Q: What does SCAN give for BiSbSSe2 in Cm, monoclinic?
A: The electron effective mass is 0.20 mₑ.

Q: What does SevenNet-l3i5+D3(BJ) (machine-learned potential) give for Cr9Li2Si16 in C2 (middle pair)?
A: The pair binding energy (negative = bound) is 0.250 eV.

Task: estimate the DFT-PBEsol result for C11b molybdenum digermanide.
Answer: cell parameter a 3.297 angstrom and lattice parameter c 8.187 angstrom
In the lab, it shows a = 3.313, c = 8.195 Å (β, X-ray diffraction).

Task: estimate the DFT-PBEsol result for the (110) surface of BaMg3Ga2 in C2/m, monoclinic (8.8-Å-thick slab).
Answer: density of electronic states g(E) within roughly 0.2 eV on either side of the Fermi level 0.658 states/eV per atom

Q: What does BEEF-vdW give for Mn3RuIn4Sn4 in P4, tetragonal (remark: doubtful: it includes the strain energy of another functional's geometry)?
A: The formation energy is 0.04 eV atom⁻¹.

Q: What does DFT-PBEsol give for the (100) surface of YSc4N5 in C2/m, monoclinic (18.6-Å-thick slab)?
A: The surface energy is 3.07 J m-2.

Task: estimate the DFT-PBEsol result for La4Lu2IrTe2 in Amm2, orthorhombic.
Answer: formation energy -0.77 eV atom⁻¹

Q: What does MACE-MPA-0+D3(BJ) (machine-learned potential) give for Cs4KCuO2S in P4/mmm?
A: The average volume per atom is 33.4 A^3/atom.

Q: What does DFT (r2SCAN) give for Pt2Ag in P-3m1, trigonal?
A: The theoretical band gap is 0.00 eV.

Task: estimate the DFT (r2SCAN) result for Fe2Pd8Au in C2/m, monoclinic.
Answer: magnetic moment 0.83 μ_B/atom

Task: estimate the hybrid DFT (HSE06) result for Sn_Nb in cubic double perovskite strontium aluminum niobate (1 out of 4).
Answer: theoretical E_LUMO − E_HOMO 0.000 eV

Q: What does hybrid DFT (HSE06) give for a neutral Cu vacancy (site 1 of 4) in HfCu8In3 in P3m1 (36-atom cell, from the pure elements) (remark: doubtful: it includes the strain energy of another functional's geometry)?
A: The ΔEf is 1.05 eV.